Compound  Space group  System  Theory  Result
Mo₂Cr₃Fe  R3̄m  at a pressure of 4 GPa  PET-OMat-S (machine-learned potential)  lowest optical phonon frequency at Γ (imaginary shown as negative) 137.3 cm-1
In3GaSb4  P-43m  -  PBEsol  lowest optical phonon frequency at Γ (imaginary shown as negative) 36.52 cm-1; direction-averaged lattice contribution to the thermal conductivity at room temperature 10.01 W/(m·K); isotopically pure lattice thermal conductivity κ_pure at room temperature, averaged over x, y and z 10.06 W/(m·K)